At the DFT (r2SCAN) level, Mg₂HgZnS₄ [No. 31] shows a D_calc of 4.06 g/cc, an energy above the lowest-energy combination of other phases of 27 meV/atom and a cohesive energy per atom of 3.26 eV per atom.
According to hybrid DFT (HSE06), CdBeS2 [I-42d] has a calculated energy band gap of 3.55 eV.
At the a fit to the RPA's screening (on r²SCAN's bands) level, ZrSnO₄ [No. 13] shows an inverse range of the dielectric screening of 1.44 Å⁻¹.
According to hybrid DFT (HSE06), NaCd₂InS₄ [No. 8] has a magnetization M of 0.00 μB per atom.
At the time-dependent r²SCAN level, Hf₃SiC [No. 63] shows a main EELS peak energy (TDDFT) of 19.5 eV.
According to DFT (r2SCAN), Cu2ZnSi [Fm-3m] has a magnetization M of 0.00 μB per atom.
According to phonons at Γ and the response to a field (r²SCAN+rVV10), SrGa4Se7 [Pc] (temperature: 900, bands: hse06, carriers: holes, doping: 19) has a static dielectric constant used in AMSET of 11.4 and a polar phonon effective energy ħω_eff of 17 meV.
At the DD-r²SCANH with spin-orbit coupling level, antiperovskite Sr₃GeO [No. 62] shows a calculated energy band gap of 0.89 eV.